Fe2CoPd (P4/mmm) (-4.5% biaxial strain in the (001) plane, other dimensions held) was studied in PBE, where its net magnetization equals 1.84 Bohr magnetons per atom.

ordered Si0.5Ge0.5 (P3m1) (3 GPa) was studied in SCAN, where its calculated lowest direct bandgap equals 0.793 eV.

WMoTe4 (Cc) was studied in r2SCAN+rVV10, where its calculated bandgap energy equals 0.92 eV.

Within PBE, orthorhombic tridymite (SiO2) (C2221) (-4.5% uniaxial strain along [010]) (remark: doubtful) is found to have a hole eff. mass (directional harmonic avg.) of 2.056 m_0.